Calculated properties

amorphous InGaZnO4 of low density (4.75 g/cm³), Ga atom (bonded to 4 O; 3.76 Å from the defect) at interstitial H (charge +1; as a hydroxyl; nearest metals Zn at 2.4 Å, Zn at 2.4 Å, Ga at 2.7 Å, In at 2.9 Å and Zn at 3.4 Å) / r²SCAN (remark: such values missed their lab check; a learned potential made the glass) / quadrupole coupling C_Q of ⁷¹Ga 13.0 MHz / field-gradient asymmetry η 0.63
α-quartz silicon(IV) oxide, vacancy–H complex ($\mathrm{V_{Si}}$–$\mathrm{H_{i}}$), charge +1, C1 symmetry, atom: the defect's H, with 1 O as neighbours / r²SCAN (remark: further local modes may be missing; may depend on the cell's size and k-points) / single-atom (Einstein) wavenumber (stiffest axis, with all other atoms held) 3694 cm-1 / single-atom (Einstein) wavenumber (middle axis, with all other atoms held) 730 cm-1 / single-atom (Einstein) wavenumber (softest axis, with all other atoms held) 350 cm-1